1. Al$_{2}$NiCo [P4/mmm, No. 123]: GGA-PBEsol (remark: without LO-TO splitting) maximum zone-center phonon frequency (no LO-TO splitting) 385 cm-1
2. CTe$_{2}$ [Pbcn, No. 60], P = 1.5 GPa: PET-OMat-S+D3(BJ) (machine-learned potential) (remark: without LO-TO splitting) maximum zone-center phonon frequency (no LO-TO splitting) 1020 cm-1
3. AlMn$_{3}$V$_{2}$ [Cmmm, No. 65]: PET-OMat-S (machine-learned potential) (remark: without LO-TO splitting) maximum zone-center phonon frequency (no LO-TO splitting) 402 cm-1
4. Au$_{3}$Li$_{3}$Mn$_{2}$ [Pmmm, No. 47]: MACE-MPA-0 (machine-learned potential) (remark: not the ground state; without LO-TO splitting) maximum zone-center phonon frequency (no LO-TO splitting) 371 cm-1
5. GaIn$_{3}$As$_{2}$Sb$_{2}$ [Pm, No. 6]: MACE-MPA-0 (machine-learned potential) (remark: without LO-TO splitting) maximum zone-center phonon frequency (no LO-TO splitting) 200 cm-1
6. Sc3Ir2Zn [P4/mmm]: PET-OMat-S (machine-learned potential) (remark: without LO-TO splitting) maximum zone-center phonon frequency (no LO-TO splitting) 299 cm-1
7. Co2Pd2Fe [I4mm]: PET-OMat-S (machine-learned potential) (remark: without LO-TO splitting) maximum zone-center phonon frequency (no LO-TO splitting) 238 cm-1
8. Zn$_{2}$Ir$_{2}$TiHfMg$_{2}$ [P-4m2, No. 115]: GGA-PBEsol (remark: without LO-TO splitting) maximum zone-center phonon frequency (no LO-TO splitting) 318 cm-1
9. Ga$_{2}$Zr$_{2}$Fe [P4/mbm, No. 127]: PET-OMat-S (machine-learned potential) (remark: without LO-TO splitting) maximum zone-center phonon frequency (no LO-TO splitting) 290 cm-1
10. MoTi$_{7}$ [P4/mmm, No. 123]: PET-OMAD-S (machine-learned potential) (remark: without LO-TO splitting) maximum zone-center phonon frequency (no LO-TO splitting) 237 cm-1
11. Pd$_{8}$Hf [I4/mmm, No. 139]: GFN1-xTB (tight binding) (remark: without LO-TO splitting) maximum zone-center phonon frequency (no LO-TO splitting) 163 cm-1
12. Ru$_{3}$Al$_{3}$Ti$_{2}$ [R-3m, No. 166]: PET-OMat-S (machine-learned potential) (remark: without LO-TO splitting) maximum zone-center phonon frequency (no LO-TO splitting) 370 cm-1